Simulation summary

When InLaAs [P4/nmm, No. 129] is calculated with r²SCAN+rVV10, the unscreened intraband plasma energy is 4.68 eV, the lowest unscreened intraband plasma energy over electric-field directions is 2.23 eV, the energy of the lowest-lying plasmon is 12.73 eV, the solar absorptance α<sub>s</sub> (opaque) is 49 %, the fraction of daylight transmitted by a 10-nm-thick film is 44 % and the spectral width of the indefinite-permittivity range is 0.51 eV.
When Ni<sub>2</sub>ScCaGe<sub>2</sub> [P-3m1, No. 164] is calculated with DFT-r2SCAN, the unscreened intraband plasma energy is 3.92 eV, the lowest unscreened intraband plasma energy over electric-field directions is 2.46 eV, the energy of the lowest-lying plasmon is 15.19 eV, the solar absorptance α<sub>s</sub> (opaque) is 51 %, the fraction of daylight transmitted by a 10-nm-thick film is 32 % and the spectral width of the indefinite-permittivity range is 0.58 eV.